First-principles data

gas-phase ligand-exchange reaction SiF4 + Si2H6 → SiHF3 + SiH3SiH2F / transition-state theory with Eckart tunneling on CCSD(T)//ωB97X-D3(BJ) (remark: not checked against measurements) / log10 of the rate constant in cm³ molecule⁻¹ s⁻¹ (100 °C, high-pressure limit) -39.9 / log10 of the rate constant in cm³ molecule⁻¹ s⁻¹ (200 °C, high-pressure limit) -34.3 / log10 of the rate constant in cm³ molecule⁻¹ s⁻¹ (300 °C, high-pressure limit) -30.7 / log10 of the rate constant in cm³ molecule⁻¹ s⁻¹ (400 °C, high-pressure limit) -28.1
gas-phase protolysis Co(acac)2 + HCl → Co(acac)Cl + Hacac, Hacac: acetylacetone (enol), acac: acetylacetonate / transition-state theory with Eckart tunneling on ωB97M-V//ωB97X-D3(BJ) (remark: this method missed its lab check on rates) / log10 of the rate constant in cm³ molecule⁻¹ s⁻¹ (100 °C, high-pressure limit) -13.9 / log10 of the rate constant in cm³ molecule⁻¹ s⁻¹ (200 °C, high-pressure limit) -13.7 / log10 of the rate constant in cm³ molecule⁻¹ s⁻¹ (300 °C, high-pressure limit) -13.5 / log10 of the rate constant in cm³ molecule⁻¹ s⁻¹ (400 °C, high-pressure limit) -13.3
gas-phase reaction HfCpCl3 + cyclo[NHSiH2NHSiH2] → Hf(NHSiH2NHSiH2Cl)CpCl2, second reactant: a molecular model of a silazane ring of two Si; surface modeled: silicon nitride / transition-state theory with Eckart tunneling on r²SCAN-D4//ωB97X-D3(BJ) (remark: not checked against measurements; a structure keeps a stray imaginary mode; overstated, as the saddle lies below the reactants) / log10 of the rate constant in cm³ molecule⁻¹ s⁻¹ (100 °C, high-pressure limit) -16.0 / log10 of the rate constant in cm³ molecule⁻¹ s⁻¹ (200 °C, high-pressure limit) -16.2 / log10 of the rate constant in cm³ molecule⁻¹ s⁻¹ (300 °C, high-pressure limit) -16.2 / log10 of the rate constant in cm³ molecule⁻¹ s⁻¹ (400 °C, high-pressure limit) -16.2
MoCl4 + SiHCl3 → Mo(SiCl3)Cl3 + HCl (silylation, gas phase) / transition-state theory with Eckart tunneling on PW6B95-D3(BJ)//ωB97X-D3(BJ) (ωB97X-V for some structures) (remark: not checked against measurements) / log10 of the rate constant in cm³ molecule⁻¹ s⁻¹ (100 °C, high-pressure limit) -34.9 / log10 of the rate constant in cm³ molecule⁻¹ s⁻¹ (200 °C, high-pressure limit) -30.6 / log10 of the rate constant in cm³ molecule⁻¹ s⁻¹ (300 °C, high-pressure limit) -27.7 / log10 of the rate constant in cm³ molecule⁻¹ s⁻¹ (400 °C, high-pressure limit) -25.7